DFT results

| crystal | space group | case | method | remark | result | observed |
|---|---|---|---|---|---|---|
| W2NiPt | P4/mmm | - | EAM (force field) | - | volume 15.2 Å³/atom | - |
| Al3 Mn1 | P4$_{2}$/mnm | ε$_{biax}$ = +1.6% in the (001) plane | DFT-PBEsol | - | lattice constant a 6.298 Å; lattice constant c 6.473 Å; density 3.515 g/cm³; mean distance to the nearest neighbour 2.420 Å; shortest distance from Mn to its first shell of neighbours 2.414 Å; longest distance from Mn to its first shell of neighbours 2.483 Å | unstrained Al3 Mn1 (phase not stated): density 3.896 g/cm³ (X-ray) |
| Ag4SeF2 | P21/m | - | DFT-HSE06 | doubtful: it includes the strain energy of another functional's geometry | energy relative to the I4/mmm structure -28.45 meV/atom | - |
| Rb1 S2 Y1 | R$\bar{3}$m | strained +3.6% in shear between [11$\bar{2}$0] and [0001] | DFT-r2SCAN | - | calculated smallest direct gap 3.354 eV | - |
| F6 Hf1 Na2 | Immm | - | r2SCAN-L | - | calculated smallest direct gap 6.693 eV | - |
| As2 In3 P1 | I$\bar{4}$m2 | - | LAK | - | energy of formation -0.45 eV/atom | - |
| Mn2RuGa | P4/mmm | - | DFT-r2SCAN | - | volume 13.7 Å³/atom | - |
| Cu5 Rh1 | P$\bar{3}$m1 | - | LAK | - | density of states within about 0.2 eV of the Fermi level 0.525 states/eV per atom | - |